- CsAgBr2 (Cmcm), (021) surface, ending in Br over Ag: r2SCAN+rVV10 outward shift δz of outer Br atoms with respect to mid-slab -0.29 Å
- Ni4Ir3 (103) (I4/mmm), top layer Ni, then Ni and Ir: r2SCAN outward shift δz of outer Ni atoms with respect to mid-slab -0.26 Å
- Ba2Pt2Ag (Immm), (001) surface, ending in Ba over Pt2Ag: r2SCAN outward shift δz of outer Ba atoms with respect to mid-slab -0.08 Å
- FeCr2S4 (iron chromium sulfide) (C2/m), (100)-oriented surface, top layer Cr, then 2 S: r2SCAN outward shift δz of outer Cr atoms with respect to mid-slab -2.47 Å
- RbYS2 (10-14) (R-3m), top layer S, then RbY: r2SCAN+rVV10 outward shift δz of outer S atoms with respect to mid-slab -0.01 Å
- SnWO4 (Pnna), (010) surface, ending in half a plane of Sn over O: r2SCAN outward shift δz of outer Sn atoms with respect to mid-slab -0.46 Å
- CuI (P-3m1), (10-10) surface, ending in CuI over CuI: r2SCAN+rVV10 outward shift δz of outer Cu atoms with respect to mid-slab -1.23 Å, outward shift δz of outer I atoms with respect to mid-slab 0.15 Å
- ErNi2B2 (C2/c), (310) surface, ending in NiB2 over Er: r2SCAN outward shift δz of outer Ni atoms with respect to mid-slab -0.41 Å
- Rb2AgVS4 (010) (Fddd), top layer 2 S, then Rb2AgV: r2SCAN+rVV10 outward shift δz of outer S atoms with respect to mid-slab -0.20 Å
- Mg2ZnO3 (10-12) (P-3m1), top layer Mg2ZnO3, then Mg2ZnO3: r2SCAN outward shift δz of outer O atoms with respect to mid-slab 0.02 Å, outward shift δz of outer Mg atoms with respect to mid-slab -0.03 Å, outward shift δz of outer Zn atoms with respect to mid-slab -0.02 Å
- Pt2Si (I4/mmm), (112) surface, ending in Pt2Si over Pt2Si: r2SCAN outward shift δz of outer Si atoms with respect to mid-slab -0.02 Å, outward shift δz of outer Pt atoms with respect to mid-slab -0.14 Å
- Fe2VSe4 (20-1) (C2/m), top layer Se, then Se and Fe: r2SCAN outward shift δz of outer Se atoms with respect to mid-slab 0.01 Å
- CoGa4 (Im-3m), (100) surface, ending in half a plane of Ga over Co: r2SCAN outward shift δz of outer Ga atoms with respect to mid-slab -0.08 Å
- GeNb3O6 (0001) (P6_3/mcm), top layer a half-occupied layer of Ge, then 3 O: r2SCAN outward shift δz of outer Ge atoms with respect to mid-slab -0.38 Å
- La2MgRuO6 (10-11) (R-3), top layer a half-occupied layer of Ru, then O: r2SCAN outward shift δz of outer Ru atoms with respect to mid-slab -0.45 Å
- Mg2ZrO4 (100) (C2/m), top layer O, then Mg: r2SCAN outward shift δz of outer O atoms with respect to mid-slab -0.05 Å
- La5Rh4 (001) (Pnma), top layer 2 La, then 2 La and Rh: r2SCAN outward shift δz of outer La atoms with respect to mid-slab -0.18 Å
- Ag2HfTe3 (C2/m), (40-1) surface, ending in Te over half a plane of Ag and Te: r2SCAN+rVV10 outward shift δz of outer Te atoms with respect to mid-slab 0.08 Å
- TiNiP (001) (Pnma), top layer Ti, then P: r2SCAN outward shift δz of outer Ti atoms with respect to mid-slab -0.07 Å
- cubic Laves phase NpOs2 (111), top layer a half-occupied layer of Os, then Np: r2SCAN outward shift δz of outer Os atoms with respect to mid-slab -0.28 Å
- LaCuTeSe (P21/c), (011) surface, ending in Cu over Te: r2SCAN+rVV10 outward shift δz of outer Cu atoms with respect to mid-slab -1.37 Å
- Ba2SnTe5 (Pnma), (011) surface, ending in Ba over 2 Te: r2SCAN+rVV10 outward shift δz of outer Ba atoms with respect to mid-slab -0.37 Å
- C8H9CoNO6 (P-1), (010) surface, ending in H over H, O and H: r2SCAN+rVV10 outward shift δz of outer H atoms with respect to mid-slab -0.49 Å
- LaPS (101) (Pnma), top layer La, then LaS: r2SCAN outward shift δz of outer La atoms with respect to mid-slab -0.32 Å
- Cd5ZnO6 (10-1) (C2/m), top layer O, then Cd5ZnO4: r2SCAN outward shift δz of outer O atoms with respect to mid-slab -0.08 Å
- Ti3CN2 (001) (Immm), top layer a half-occupied layer of TiC, then TiN: r2SCAN outward shift δz of outer Ti atoms with respect to mid-slab -0.26 Å, outward shift δz of outer C atoms with respect to mid-slab -0.08 Å
- LiCrSi2O6 (P21/c), (110) surface, ending in 2 O over 2 Cr: r2SCAN+U outward shift δz of outer O atoms with respect to mid-slab 0.07 Å
- BaCu2O2 (101) (I4_1/amd), top layer a half-occupied layer of Cu, then BaO: r2SCAN outward shift δz of outer Cu atoms with respect to mid-slab -1.15 Å
- CaCu2Sn2 (100) (C2/m), top layer a half-occupied layer of Ca, then Sn: r2SCAN outward shift δz of outer Ca atoms with respect to mid-slab -0.51 Å
- BaZnSbF (100) (P4/nmm), top layer BaZnSbF, then BaZnSbF: r2SCAN outward shift δz of outer Ba atoms with respect to mid-slab -0.15 Å, outward shift δz of outer Zn atoms with respect to mid-slab -0.40 Å, outward shift δz of outer Sb atoms with respect to mid-slab 0.22 Å, outward shift δz of outer F atoms with respect to mid-slab -0.04 Å
- SrNiO3 (P63mc), (21-30) surface, ending in O over O, Sr and O: r2SCAN+U outward shift δz of outer O atoms with respect to mid-slab -0.13 Å
- Ca2Cu (001) (Pnma), top layer Ca, then Ca and Cu: r2SCAN+rVV10 outward shift δz of outer Ca atoms with respect to mid-slab -0.02 Å